Calculated properties

We ran B3LYP on ordered Hg0.5Zn0.5Te (Cm) and found that its calculated band gap is 0.8 eV.